DFT results

Calculations on the S<sub>O</sub>-V<sub>O</sub> associate in monoclinic hafnia in #14 (in its lowest form at each charge) with DD-r2SCAN (remark: not checked against measurements) yield a relaxation volume (charge 0) of 1.8 Å³, a slope of the formation energy with tensile biaxial strain in the (001) plane (charge 0) of -250 meV/% and a slope of the formation energy with tensile strain under uniaxial stress along [100] (charge 0) of -16 meV/%.

With r2SCAN-D4/SMD//B3LYP-D4, we obtain for Si–N bond cleavage in Si(NHSiH<sub>3</sub>)(NH<sub>2</sub>)<sub>2</sub>-NHSiH<sub>3</sub> (a silicon nitride cluster model) by OH⁻ with N(CH<sub>3</sub>)<sub>4</sub>⁺ in aqueous solution (3 further explicit waters, etchant at 1 mol/L, its parts already together, associative path) (remark: this method missed its lab check; in ωB97M-V/SMD it lies below a neighboring minimum, so is no barrier from that side) a Gibbs energy of the third transition state relative to the separated reactants (Si-N breaks, 25 °C) of 39.9 kJ/mol.

With r2SCAN+rVV10, we obtain for polar orthorhombic Hf<sub>0.5</sub>Zr<sub>0.5</sub>O<sub>2</sub> (space group Pca2_1) with 3.12% of the cations replaced by Y and 1.56% of the anions replaced by H (stress-free, one quasi-random Zr16Hf15YO63H cell, uniform polarization reversal with the polar and spacer layers swapping roles) (remark: not checked against measurements) an energy of the reversed state relative to the start, with the dopants left in place of 10.7 meV per formula unit and a spontaneous polarization (half the charge switched along c) of 52.3 μC/cm².

With r2SCAN+rVV10, we obtain for the band of the rock of CH3 bonded to C (mixed with the twist of CH2 bonded to C and Si; wag of CH2 bonded to C and Si; the higher in wavenumber of 2 such; one mode per cell) at the reacting site before the step O-H* + O-Si(nPr)Cl2* → (O)2Si(nPr)Cl* + HCl (earlier: Si(nPr)Cl3 binds at O-H and loses Cl as HCl) on amorphous SiO2 with 4.1 OH per nm² (1.5 nm² cell) (remark: one small patch, and a learned potential made the glass) a share of the named motion in the band of 32 %.

Calculations on an F atom (bonded to Si of the surface; F-surface Si 1.57 Å) of reacted MoF6 (split into F3Mo (on N) and 3 × F (on Si)) on beta-Si<sub>3</sub>N<sub>4</sub> (0001) (clean surface) (coverage 0.67 per nm²) with HSE06 ΔSCF on r2SCAN+rVV10 geometries (remark: not checked against measurements; the surface is metastable, as it has a lower form; other products may be lower) yield a core-level F 1s binding-energy shift (relative to F bonded to Mo in gaseous MoF6) of -1.63 eV.

Calculations on the ligand transfer F* + SiBr4 → Br* + SiFBr3, which hands Br to a top Zn atom (originally bonded to 5 F) on ZnF<sub>2</sub>(110) facet (1.65 nm² cell) with rev-vdW-DF2//r2SCAN+rVV10 (remark: r2SCAN+rVV10 missed its lab check on barriers; a more strongly bound state lies off this path) yield an overall barrier (largest rise from any state to a later one, desorption included) of 0.63 eV.

Calculations on the reaction of adsorbed MoF<sub>6</sub> with adsorbed SiCl<sub>3</sub> to adsorbed MoF<sub>5</sub> and adsorbed SiCl<sub>3</sub>F on Si-terminated hexagonal MoSi<sub>2</sub>(10-11) with r2SCAN+rVV10//rev-vdW-DF2 (remark: this method puts whole depositions too far uphill; the surface itself rearranges) yield a reaction energy (each species adsorbed separately) of -0.73 eV.

Calculations on RuH<sub>2</sub>(PF<sub>3</sub>)<sub>3</sub> + HI → RuH<sub>3</sub>I(PF<sub>3</sub>)<sub>3</sub> (gas phase, oxidative addition) with ωB97X-D3(BJ) (remark: a species has a lower, rearranged form) yield a Hirshfeld charge on the Ru in the product of 0.06 e.

Calculations on the loss of one F atom from adsorbed CFO to the Pt(111) surface, leaving CO* and F* with rev-vdW-DF2 yield a C-F distance in the transition state (breaking bond) of 1.70 Å, a magnitude of the transition state's imaginary frequency (rigid slab) of 249 cm-1, a net Bader charge on the adsorbate in the transition state of -0.38 e and a zero-point correction to the forward barrier of -0.04 eV.

With rev-vdW-DF2, we obtain for an ordered monolayer of the phosphonic acid C8H19O3P (R-PO(OH)2 → RPO3H* + H*, R = octyl, H* on a surface anion) on clean β-Ga<sub>2</sub>O<sub>3</sub>(010) slab (2.91 molecules per nm², 2 per cell) (remark: this kind of calculation missed its lab check; protons moved, so the layer isn't quite the equation's product; includes a rearrangement of the surface) a monolayer thickness (from the uncoated surface's top atom to the molecules', not counting H) of 7.8 Å.

With DD-PBE0 on HSE06 geometries, we obtain for Rh<sub>Ti</sub> in antiferrodistortive STO (charge +1, spin 1, about C1 symmetry, nucleus: O with 1 Rh at 1.86 Å, 1 Ti at 2.14 Å and 2 Sr at 2.68 to 2.75 Å, 1.86 Å from the atom with the most spin) (remark: some of the distortion may be the host's own) an isotropic ¹⁷O hyperfine coupling a of -9.11 MHz, an axial ¹⁷O hyperfine coupling b (A∥ = a + 2b) of 12.7 MHz, a quadrupole coupling eQVzz/h of ¹⁷O of -3.70 MHz and a net spin on the atom (in its Voronoi cell) of 0.309 electrons.

Calculations on Au on Si's site next to interstitial Mn in diamond cubic Si in Fd-3m (net spin 3 μB at charge +1 and 4 μB at charge 0) with HISS (remark: may be a broken-symmetry spin state; such values missed their lab check) yield an emission width at 0 K (electron capture at charge +1) of 0.11 eV and an emission width at 0 K (hole capture at charge 0) of 0.11 eV.